Computed values

Q: What does r2SCAN meta-GGA give for MgLi2SiS4 (I-42m)?
A: The formation energy is -1.34 eV per atom.

Q: What does SCAN give for BaMnOsO6 (P312) (remark: doubtful: it includes the strain energy of another functional's geometry)?
A: The formation energy is -1.95 eV per atom.

Task: estimate the HSE06+D3(BJ) result for ordered MoPtS2.5Te1.5 (P3m1).
Answer: formation energy -0.25 eV per atom

Q: What does DFT (PBEsol) give for RuPdSi (P4/nmm)?
A: The formation energy is -0.34 eV per atom.

Q: What does r2SCAN+rVV10 give for Hf2PdSi2 (C2/m) (remark: doubtful: it includes the strain energy of another functional's geometry)?
A: The formation energy is -0.91 eV per atom.

Q: What does HSE06 hybrid DFT give for Mn2Ga2Se5 (P-3m1) (remark: not the ground state; doubtful: it includes the strain energy of another functional's geometry)?
A: The formation energy is -0.82 eV per atom.

Task: estimate the rVV10 result for C4O6 (P21/c).
Answer: formation energy -0.80 eV per atom

Q: What does TM give for MgCdZn2O4 (I-42m) (remark: doubtful: it includes the strain energy of another functional's geometry)?
A: The formation energy is -1.62 eV per atom.

Task: estimate the TM result for Mg2PbZnTe4 (Pm) (remark: doubtful: it includes the strain energy of another functional's geometry).
Answer: formation energy -0.49 eV per atom

Task: estimate the SevenNet-0 (machine-learned potential) result for Pd4CoNiIn6 (I4/mmm).
Answer: formation energy -0.35 eV per atom

Q: What does OFR2 give for Cr4Al (I4/m)?
A: The formation energy is -0.04 eV per atom.

Q: What does r2SCAN meta-GGA give for Cu8Ti3 (C2/m)?
A: The formation energy is -0.05 eV per atom.

Q: What does rVV10 give for C2H9N4O4Sb (Cc)?
A: The formation energy is -0.65 eV per atom.

Q: What does HSE06 hybrid DFT give for Rh7Ni5 (Pmm2) (remark: doubtful: it includes the strain energy of another functional's geometry)?
A: The formation energy is -0.08 eV per atom.

Task: estimate the PET-OMat-S (machine-learned potential) result for NbCr5Mo6 (Immm).
Answer: formation energy 0.07 eV per atom

Q: What does PET-OMat-S (machine-learned potential) give for BaSrPt2Ga3 (Cm)?
A: The formation energy is -0.70 eV per atom.

Q: What does r2SCAN meta-GGA give for Zr3Nb3Ir2 (Pmm2)?
A: The formation energy is -0.47 eV per atom.

Q: What does DFT-LDA give for ordered In0.2Ga0.8As0.6P0.4 (R3m) (remark: doubtful: it includes the strain energy of another functional's geometry)?
A: The formation energy is -0.30 eV per atom.

Task: estimate the MACE-MPA-0 (machine-learned potential) result for Ta4VCo5 (P4/mmm).
Answer: formation energy -0.12 eV per atom

Q: What does PET-OMat-S (machine-learned potential) give for CaGd3Cd12 (P-6m2)?
A: The formation energy is -0.29 eV per atom.

Q: What does DFT (PBEsol) give for lead(II) sulfide (PbS) (I4/mmm)?
A: The formation energy is -0.57 eV per atom.
As measured, PbS (cubic, Fm-3m) has a formation enthalpy of -98.3 kJ/mol (298 K).

Task: estimate the MACE-MPA-0 (machine-learned potential) result for Fe2PtPdNi4 (P4/mmm).
Answer: formation energy -0.11 eV per atom

Task: estimate the rSCAN result for Sr2AgCuS2F2 (P-4m2) (remark: doubtful: it includes the strain energy of another functional's geometry).
Answer: formation energy -2.25 eV per atom

Q: What does HSE06 hybrid DFT give for CsSrBi (P4/nmm)?
A: The formation energy is -0.83 eV per atom.

Q: What does HSE06 hybrid DFT give for Li2MoS4 (Fd-3m)?
A: The formation energy is -0.77 eV per atom.

Task: estimate the r2SCAN meta-GGA result for Sn2Zn3S3Se2 (R3m) (remark: doubtful: it includes the strain energy of another functional's geometry).
Answer: formation energy -0.59 eV per atom

Task: estimate the HSE06 hybrid DFT result for Nb3HfSi2Sn2 (P-6m2).
Answer: formation energy -0.34 eV per atom

Task: estimate the r2SCAN meta-GGA result for LaAlTa2O8 (P2) (remark: doubtful: it includes the strain energy of another functional's geometry).
Answer: formation energy -3.26 eV per atom

Q: What does r2SCAN meta-GGA give for Zr2Si (P4/nmm)?
A: The formation energy is -0.71 eV per atom.
In experiments on Zr2Si (I4/mcm), the formation enthalpy is -210 kJ/mol (298 K).

Q: What does HSE06 hybrid DFT give for Fr4CuBr3 (Cmmm)?
A: The formation energy is -1.29 eV per atom.

Task: estimate the r2SCAN meta-GGA result for magnesium indium selenide (MgIn2Se4) (I-4).
Answer: formation energy -0.93 eV per atom

Task: estimate the MACE-MPA-0 (machine-learned potential) result for RhCo2Ni9 (P4/mmm).
Answer: formation energy 0.02 eV per atom